First-principles data

r2SCAN+rVV10 predicts that anatase TiO2 with 1 Y for Ti and 1 interstitial H in 8 formula units (lowest arrangement found, stress-free, space group P1, the ideal anatase cell's axes a ≤ b) (remark: not checked against measurements; includes local shifts around the defects) has a site-averaged Ti polar displacement δa of 0.012 Å, an average polar displacement of Ti along b of 0.042 Å and a c component of the average Ti polar displacement of 0.040 Å.
PBEsol on r2SCAN geometries gives substitutional Al on the Zr site in amorphous Ni₅₀Zr₅₀ (averaged over sites) (remark: not checked against measurements; a learned potential made the glass; only 2 sites gave a value; sites were chosen for an easy hop of the host's atom) an Em into a neighbouring V_Zr of 0.32 eV.
RPBE gives a surface Sc vacancy on L1_2-Al₃Sc(211) with Al/Sc termination (unreconstructed surface, lowest-energy termination) (remark: not checked against measurements) an effective formation energy at 300 °C relative to the stoichiometric bulk crystal of 0.55 eV.
PBEsol predicts that the band of the up-and-down vibration of H bonded to three Cu (one mode per cell) at the reacting site after the step EtSH → SEt* + H* (EtSH dissociates at a bond to H) on pristine Cu(111) (0.9 nm² per periodic cell) (remark: such values missed their lab check in r2SCAN+rVV10; the product may have lower forms) has a vibrational frequency in the harmonic approximation of 1102 cm-1.
LAK on r2SCAN geometries gives an O atom (bonded to 1 In, 1 Ga and 1 Zn; 3.92 Å from the defect) at interstitial H (charge +1; as a hydroxyl; nearest metals Ga at 2.4 Å, Zn at 2.5 Å, Zn at 2.6 Å, Zn at 3.1 Å and Ga at 3.2 Å) in In-Ga-Zn oxide (amorphous, 5:1:3 metal atomic ratio) (remark: such values missed their lab check; a learned potential made the glass; includes a lasting rearrangement of the glass) a ¹⁷O C_Q of 4.57 MHz.
r2SCAN+rVV10 predicts that W/1T-PtS₂ monolayer with one upper-face S monovacancy (one W atom, no substrate) (initial adsorption site, atom arriving from below) (remark: this method missed its lab check) has a height above the mid-plane of the sheet of -2.08 Å.
LAK + Landauer transport predicts that Cl on the Al site at the (112)[11̄0] symmetric tilt grain boundary of θ-CuAl₂ (1.21 solute atoms/nm²) (remark: the same calculation in r2SCAN missed its lab check on pure metals' clean boundaries; may include another fault beside the boundary; a lower structure may exist; may not be converged) has an impurity-induced excess boundary resistance (resistance × area) of 0.231 fΩ m², an ASR (area-specific resistance) of 0.844 fΩ m², a mean electron reflection probability of 45.1 % and a Landauer G/A of 0.5349 ×10¹⁵ S/m².
HSE06 predicts that Arᵢ migration in germanium (path: the lowest for long-range travel, charge 0) (remark: the same calculation in r2SCAN missed its lab check) has a lowest principal value of the migration dipole tensor, P_saddle − ⟨P_ground⟩ with the ground state averaged over its orientations (positive when it dilates the lattice) of -11.7 eV, an intermediate principal value of the saddle-point elastic dipole tensor relative to the orientation-averaged ground state (positive = expansive) of 7.8 eV and a largest eigenvalue of ΔPij = Pij(saddle) − ⟨Pij(ground state)⟩ averaged over orientations (positive for lattice expansion) of 7.8 eV.